First-principles data

Within EAM (force field), Ag6AuCu3 (C2, No. 5) (remark: doubtful: the cell and its end members may not have kept one structure) is found to have an energy of mixing from Au2Ag3 and Cu2Ag3 in the Immm structure of -11.34 meV/atom.

Within HSE12, a (101)-oriented BiSc2O2 surface (I4/mmm, No. 139) (7.0 Å thick film) (remark: doubtful: it includes the strain energy of another functional's geometry) is found to have a surface energy of 0.96 J/m2.

A neutral Sb vacancy (next to 4 Ga) in InGa3Sb4 (Pmm2) (32-atom cell) was studied in HSE06, where its calculated gap between filled and empty levels equals 0.000 eV.

PdTeI (P42/mmc, No. 131) was studied in r2SCAN, where its energy of formation equals -0.44 eV/atom.